First-principles data

Task: estimate the LAK on r2SCAN geometries result for an O atom (bonded to 3 In at 2.06 to 2.23 Å) in a-InGaZnO₄ at a low density of 5.53 g/cm³ (no defects, quench #7) (remark: such values missed their lab check; a learned potential made the glass).
Answer: NQCC C_Q for ¹⁷O 4.02 MHz